V4WO13 (space group No. 25), ISPIN = 1 by r2SCAN -> energy of formation -2.42 eV per atom
Li7Si2O6(AsO4) (space group No. 8) by r2SCAN -> volume 9.9 Å³ per atom
MgAl2GeO6 (space group R3) by r2SCAN -> density 4.56 g/cm³, cohesive energy 5.77 eV/atom
La6Co5TeO18 (space group No. 14) by r2SCAN+U -> bulk modulus 149 GPa
KMnO2 (space group No. 26) by r2SCAN+U+rVV10 -> energy of formation -1.96 eV per atom
BiCuF6 (space group No. 148) by HSE06 -> largest atomic moment 1.27 μB, magnetisation 0.00 T
Ni9Sn (space group No. 164) by r2SCAN -> energy of formation 0.00 eV per atom
RhTeCl (space group P63mc) by r2SCAN+D4 -> energy of formation -0.70 eV per atom
PdTiF6 (space group No. 148) by PBE -> net moment 0.00 μB per atom
NpPt15Al4 (space group P4/m) by r2SCAN -> volume 15.4 Å³ per atom
La3Sn3Ge2 (space group No. 63) by r2SCAN -> volume 27.2 Å³ per atom
ordered K0.4Na0.6CdOF (space group No. 25) by r2SCAN -> density 5.32 g/cm³, energy above competing phases 74 meV/atom, cohesive energy 3.47 eV/atom